{"compound": "gas-phase reaction MoO2Br2 + SiH(OSiH3)3 → MoH(O)(OSi(OSiH3)3)Br2", "system": "second reactant: a molecular model of a hydride; surface modeled: silica", "method": "r2SCAN-D4//ωB97X-D3(BJ)", "remark": "not checked against measurements", "ΔHr(T = 298 K) [kJ mol⁻¹]": -79.1}
{"compound": "Mo", "space_group": "Im-3m", "system": "free-standing 3.94 nm thick (100) film, 25 atomic layers", "method": "PBEsol on rescaled r2SCAN geometries", "N(EF) [states/(eV atom)]": 0.627}
{"compound": "gaseous InHFCl⁺", "system": "doublet, cation of: chlorofluorohydridoindium", "method": "ωB97X-D3(BJ)", "d(In–H) [angstrom]": 1.644, "d(In–F) [angstrom]": 1.879, "d(In–Cl) [angstrom]": 2.666, "angle Cl-In-F [deg]": 81, "angle Cl-In-H [deg]": 113, "angle F-In-H [deg]": 165}
{"compound": "amorphous Si₃N₄ with surface densities of 4.3 NH₂ and 4.3 NH per nm²", "system": "inhibitor layer of pyrrole (bound by pyrrole → C4H4N* + H*, opening a bond of the surface), cell footprint 1.16 nm²", "method": "rev-vdW-DF2//r2SCAN+rVV10", "remark": "r2SCAN+rVV10 missed its lab check on layers' densities and losses; one more molecule would fit; one patch of a glass that a learned potential made; sensitive to the site; the slab has a lower form; this layer may not form", "full-layer coverage, until sites run out or further molecules gain over 1.4 eV less than the first [molecules per nm²]": 1.7}
{"compound": "single Mo atom adsorbed on a suspended 2H-MoSe₂ monolayer", "method": "HSE06", "remark": "the same atoms are lower as another defect; not checked against measurements", "binding energy of the free neutral atom to the sheet (positive if bound) [eV]": 0.53}
{"compound": "HfO₂ in the polar orthorhombic Pca2_1 structure with Sc replacing 6.25% of the cations and O vacancies on 1.56% (compensating) and 3.12% (uncompensated) of the O sites", "system": "stress-free, one Hf₃₀Sc₂O₆₁ SQS, monodomain, 1 = long axis, 3 = polarization direction with fluorite as the nonpolar reference", "method": "r²SCAN", "remark": "not checked against measurements", "elastic stiffness coefficient c11 (Voigt notation) [GPa]": 361, "elastic stiffness coefficient c22 (Voigt notation) [GPa]": 387, "elastic stiffness coefficient c33 (Voigt notation) [GPa]": 385, "elastic stiffness coefficient c23 (Voigt notation) [GPa]": 128, "elastic stiffness coefficient c13 (Voigt notation) [GPa]": 109, "elastic stiffness coefficient c12 (Voigt notation) [GPa]": 142}
{"compound": "gas-phase ligand exchange between AlCl₃ and BH₃ to form AlHCl₂ and BH₂Cl", "method": "r2SCAN-D4//ωB97X-D3(BJ)", "remark": "not checked against measurements", "ΔHr(T = 298 K) [kJ mol⁻¹]": 46.1}
{"compound": "amorphous SiO₂ surface bearing 4.1 OH groups per nm²", "system": "(dimethylamino)dimethyl(octyl)silane adsorbed, A = 2.90 nm², P = 10 Pa", "method": "transition-state theory on r2SCAN+rVV10", "remark": "not checked against measurements; crowded by its periodic images; one patch of a glass that a learned potential made; the slab has a lower form", "log10(θ) at adsorption-desorption equilibrium for the intact molecule, 250 °C, reactions ignored": -3.5}
{"compound": "neutral Si–O bond hydrolysis in Si(OSiH₃)₂(OCH₃)–OSiH₃ (SiO₂ cluster model) in water", "system": "associative mechanism, in pure water, 3 extra water molecules treated explicitly", "method": "ωB97M-V/C-PCM//B3LYP-D4", "remark": "this method missed its lab check; in ωB97M-V/SMD it lies below a neighboring minimum, so is no barrier from that side", "G_rel of the 2nd TS (H transfer, 25 °C, reference: reactants at infinite separation) [kJ mol⁻¹]": 87.8, "free energy of the H-transfer transition state TS3 relative to the isolated reactants at 25 °C [kJ mol⁻¹]": 82.1, "ΔG‡ of TS4 (Si–O bond scission) measured from the separated reactants at 25 °C [kJ mol⁻¹]": 72.6}
{"compound": "Li and Al co-doped wurtzite ZnO (16.7% and 16.7% of cation sites, respectively)", "system": "σ = 0, single SQS configuration, Zn₃₂Li₈Al₈O₄₈", "method": "HSE06", "remark": "this method missed its lab check", "calculated bandgap energy (counting any defect levels) [eV]": 2.63}
{"compound": "gas-phase dissociative ionization e⁻ + BiPh2 → BiPh⁺ + Ph + 2 e⁻", "method": "r2SCAN-D4//ωB97X-D3(BJ)", "remark": "not checked against measurements", "thermochemical onset at 0 K [eV]": 9.33}
{"compound": "gas-phase dissociation Sn(OtBu)4 → Sn(OtBu)3 + OtBu", "method": "B2GP-PLYP-D3(BJ)//ωB97X-D3(BJ)", "remark": "not checked against measurements", "energy required to break the bond at T = 0 K [eV]": 3.44}
{"compound": "MoSi₂ (molybdenum disilicide)", "system": "[001] step on the (110) surface, C11b structure, unreconstructed, one layer high, from the vicinal (320) surface with terraces 11.3 Å wide", "method": "PBEsol", "remark": "the same calculation in r2SCAN+rVV10 missed its lab check", "step energy per repeat unit along the edge [meV]": 1257, "step line energy [meV/Å]": 160.7}
{"compound": "Si (silicon)", "space_group": "Fd-3m, No. 227", "system": "Sn substituting for Si at an undissociated 60° dislocation, Burgers vector 1/2⟨110⟩, line along ⟨110⟩, glide plane (111), core structure: glide set, with a 5/7 ring and its core atoms paired along the line, one defect per 15.4 Å of line", "method": "r²SCAN", "remark": "this method missed its lab check; the clean dislocation would itself be charged", "Eb to the dislocation (q = 0, Eb > 0 attractive) [eV]": 0.81}
{"compound": "a-HfO₂/a-SiO₂ between TiN(001) electrodes with 1.7 extra O atoms per nm²", "system": "O atom (bonded to 2 Hf at 2.03 to 2.13 Å and 1 Ti at 2.08 Å; 2.8 Å from the defect's centre; 2.1 Å into the amorphous HfO2 from the electrode's outer plane) at an O vacancy (2.1 Å into the amorphous HfO2 from the electrode's outer plane) in a stack", "method": "r2SCAN ΔSCF", "remark": "atoms' shifts narrowly missed their lab check; one small model of the interface; includes a wider rearrangement of the stack; atoms move off their sites; the oxide's binding energies are probably too high", "O 1s CEBE (zero at EF, scale calibrated to one measured line) [eV]": 530.50}
{"compound": "cyclo[C(CHCH)CHCHCHCH]* → cyclo[C(CHC)CHCHCHCH]* + H* on Rh(111)", "method": "r2SCAN+rVV10//rev-vdW-DF2", "remark": "the same calculation in rev-vdW-DF2 missed its lab check; the slab's lower magnetic state isn't used", "activation energy from the adsorbed reactant [eV]": 0.56}
{"compound": "defect complex of Sn_Ga and H near the interface of amorphous SiO₂ on amorphous InGaZnO₄", "system": "a-InGaZnO₄ side of interface 1, d = 0.2 Å", "method": "HSE06", "remark": "one site in one model; one charge is only metastable; the glass itself may hold the carrier; this method missed its lab check", "defect level (+2/0) above EV of a-InGaZnO₄ [eV]": 3.24}
{"compound": "O-segregated Ir(111)/TiN(001) coincidence interface", "system": "1 solute per 1.02 nm², 16:11 surface unit cell match, twist angle 4.3°, TiN strain 3.6% and 0.3%", "method": "RPBE", "remark": "the same calculation in r2SCAN missed its lab check; an idealized interface, with no sites tried inside the TiN", "change in ideal work of separation per segregant atom, Rice-Wang thermodynamic model, segregant on the Ir fracture surface (negative if embrittling) [eV]": -1.28}
{"compound": "polar orthorhombic (Pca21) HfO₂ with Y on 3.12% of the cation sites and F on 1.56% of the anion sites", "system": "0 GPa, one Hf₃₁YO₆₃F quasirandom supercell, lowest of the unconstrained ferroelectric switching paths found, 32 formula units", "method": "PBEsol", "remark": "not checked against measurements", "transition-state energy for polarization switching, relative to the initial polar state [meV per formula unit]": 57.2}
{"compound": "Σ19 (331)[1-10] symmetric tilt grain boundary in fcc Cu", "method": "r²SCAN", "radius of the largest interstitial hole, to the nearest nucleus [angstrom]": 2.01}
{"compound": "CH3C(O)CHCHC(CC)CC adsorbed on Ru(10-11)", "method": "RPBE//rev-vdW-DF2", "remark": "the same calculation in rev-vdW-DF2 missed its lab check", "formation energy w.r.t. CH₄(g) + H₂O(g) + H₂(g) [eV]": 12.43}
{"compound": "monoclinic hafnia", "space_group": "P2₁/c, No. 14", "system": "complex of a La-for-Hf substitution and the H interstitial, total magnetization (μB): 1 for q = +1, 0 for q = 0, metastable minimum for q = 0", "method": "r²SCAN", "remark": "one charge would lose its carrier to a band; the host also self-traps holes; such energies were too low in their lab check", "E_abs for hole photoemission to the valence band from q = +1 (vertical) [eV]": 1.16}
{"compound": "Ta", "space_group": "Im-3m", "system": "F trapped at a vacancy, F next to 5 Ta", "method": "r²SCAN", "remark": "rough, from a coarse k-mesh", "relaxation volume [Å³]": -3.7}
{"compound": "dissociation of adsorbed COH into CO* and H* on Si-terminated t-WSi₂(112) (tetragonal)", "method": "harmonic transition-state theory on rev-vdW-DF2", "remark": "this method missed its lab check on barriers", "lg(k_fwd/s⁻¹) at 200 °C": 6.9, "lg(k_fwd/s⁻¹) at 300 °C": 7.9, "lg(k_fwd/s⁻¹) at 400 °C": 8.7}